Calculated properties

[PET-OMat-S+D3(BJ) (machine-learned potential)] AlGaGe2Se2 (P2/m): energy of formation = -0.41 eV per atom
[PET-OMat-S (machine-learned potential)] Ni2PdPt3Fe6 (P4/mmm): energy of formation = -0.12 eV per atom
[DFT-r2SCAN] Pt2SeS (P42): energy of formation = -0.41 eV per atom
[MACE-MPA-0 (machine-learned potential)] B6Sb (R-3m): energy of formation = 0.09 eV per atom
[DFT-HSE06] Ag2InYBa2S2Se4 (C2/m): energy of formation = -1.43 eV per atom
[PET-OMat-S (machine-learned potential)] Mn2Pd3AgAu5 (Cm): energy of formation = -0.18 eV per atom
[AM05] OsK2Cs2O4 (C2/m) (remark: doubtful: it includes the strain energy of another functional's geometry): energy of formation = -1.33 eV per atom
[DFT-PBEsol] Ni2Co3Ru2 (Cm): energy of formation = 0.12 eV per atom
[DFT-r2SCAN] Ni4La3Si2 (C2/m): energy of formation = -0.58 eV per atom
[DFT-r2SCAN] Zn4P2SbAs5 (Cm): energy of formation = -0.12 eV per atom
[DFT-HSE06] Sn3In3SrBa2H3 (R3): energy of formation = -0.50 eV per atom
[DFT-PBEsol] Al4CdSbAsP2Se (Pm): energy of formation = -0.41 eV per atom
[DFT-r2SCAN] Pd2NiPt3Si4 (Amm2): energy of formation = -0.49 eV per atom
[DFT-PBEsol] Ta2AlScO8 (Cmmm): energy of formation = -3.08 eV per atom
[MACE-MPA-0 (machine-learned potential)] YRh4Ga2Al (R-3m): energy of formation = -0.84 eV per atom
[PET-OMat-S (machine-learned potential)] GaFe8Sc3 (R3m): energy of formation = -0.23 eV per atom